According to G0W0@ωB97X-D3(BJ)//ωB97X-D3(BJ), gaseous Pd(hfac) (name: (hexafluoroacetylacetonato)palladium) (remark: not checked against measurements) has an electron binding energy of occupied level 1, numbered downward from the highest with degenerate levels taken together of 9.5 eV, an electron binding energy of occupied level 2, numbered downward from the highest with degenerate levels taken together of 9.5 eV, an electron binding energy of occupied level 3, numbered downward from the highest with degenerate levels taken together of 9.8 eV, an electron binding energy of occupied level 4, numbered downward from the highest with degenerate levels taken together of 10.3 eV, an electron binding energy of occupied level 5, numbered downward from the highest with degenerate levels taken together of 10.6 eV and an electron binding energy of occupied level 6, numbered downward from the highest with degenerate levels taken together of 10.7 eV.